r2SCAN+rVV10 run on free-standing (111) slab of monoclinic (P21/c) ZrO₂ with 5 cation layers, 1 × (O → 2 Cl) per face per cell, cell area 49 Å² (remark: not checked against measurements) finished: mean bond length of O bound to 3 cations (at the face with the lower vacuum level) = 2.16 Å, mean Bader charge of O bound to 3 cations (at the face with the lower vacuum level) = -1.33 e, mean bond length of O bound to 4 cations (at the face with the lower vacuum level) = 2.20 Å, mean Bader charge of O bound to 4 cations (at the face with the lower vacuum level) = -1.35 e
r2SCAN+rVV10 run on unsupported 6-cation-layer (100) slab cleaved from ferroelectric o-Hf₀.₅Zr₀.₅O₂ (Pca21), polar c axis, alternating Hf/Zr planes, 2 × (O → NH) per 26 Å² surface cell on each side (remark: not checked against measurements) finished: mean bond length of O bound to 3 cations (at the polarization's positive face) = 2.08 Å, mean Bader charge of O bound to 3 cations (at the polarization's positive face) = -1.32 e
r2SCAN+rVV10 run on unsupported 6-cation-layer (100) slab cleaved from ferroelectric o-HfO₂ (Pca21), polar axis ∥ c, double-sided NH₃ adsorption at 2 per 25 Å² per face (remark: not checked against measurements; it may have no barrier to the lower form; only metastable) finished: mean bond length of O bound to 3 cations (at the surface) = 2.13 Å, mean Bader charge of O bound to 3 cations (at the surface) = -1.34 e, mean bond length of OH bound to 2 cations (at the surface) = 2.16 Å, mean Bader charge of OH bound to 2 cations (at the surface) = -0.72 e